Calculations on wurtzite SiGe [P63mc] with WC yield a calculated band gap of 0.31 eV. Experiment gives Si0.5Ge0.5 (alloy, amorphous) an optical gap of 1.43 eV (film, hydrogenated a-Si,Ge:H, about 50 at.% Ge, magnetron sputtered, Tauc plot).
With WC, we obtain for ordered In0.5Ga0.5P0.5Sb0.5 [R3m, #160] (uniaxial strain ε = -2.4% along [0001]) a calculated band gap of 0.00 eV.
Calculations on O4SnZr [Pnc2, #30] with r2SCAN0 yield a calculated band gap of 5.97 eV.
Calculations on orthorhombic Ca2Si [Pnma] (-3% uniaxial strain along [010]) with GW (G₀W₀@PBE) yield a calculated band gap of 0.78 eV. In experiments on unstrained Ca2Si (Pnma), the band gap is 0.9 eV (298 K, from conductivity slope or optical absorption edge, not stated which).
With HSE03, we obtain for CSi13 [R3, #146] a calculated band gap of 1.12 eV.
With GW (G₀W₀@PBE), we obtain for anatase O2Ti (-3% biaxial (110) strain at constant perpendicular cell length) a calculated band gap of 3.61 eV. In experiments on unstrained O2Ti (anatase, I41/amd), the band gap is 3.2 eV (bulk value).
Calculations on Ba2O6PbZr [P4/mmm, #123] with LDA yield a calculated band gap of 0.75 eV.
Calculations on GaInN3Sc [Imm2, #44] ((001)-plane biaxial strain: -1.2%) with SCAN yield a calculated band gap of 1.42 eV.
Calculations on Br2GeP2Zn2 [C2, #5] with GGA-PBEsol yield a calculated band gap of 0.57 eV.
With GW (G₀W₀@PBE), we obtain for HfO8SiTi2 [Pm, #6] a calculated band gap of 3.52 eV.
Calculations on ordered Zr0.25Hf0.25Ti0.5O2 [P-1, #2] with HSEsol yield a calculated band gap of 3.60 eV.
With HSE06@PBE, we obtain for Cd3ZnSe4 [Cm] a calculated band gap of 1.58 eV.